First-principles data

Compound, Symmetry, Theory, Magnetic moment [μ_B/atom]
mitrofanovite Pt3Te4, -, optB86b-vdW, 0.0
CsPN2, Cmce, rev-vdW-DF2, 0.0
SnLi2Se3, #36, r2SCAN+rVV10, 0.0
In2BiP, I-42d, r2SCANh, 0.0
GaCuTeS, #9, hybrid DFT (HSE06), 0.0
AsPO5, #19, r2SCAN+rVV10, 0.0
Mg6CdZnO8, P4/mmm, DFT (r2SCAN), 0.0
ZrCeSrBaO6, #2, DFT (r2SCAN), 0.0
Sc2LiO3, #71, DFT (r2SCAN), 0.0
thortveitite-type calcium pyroarsenate, -, PBE0, 0.0
Zn3LaAs3, #62, DFT (r2SCAN), 0.0
WMgYLiO6, #4, PBE0, 0.0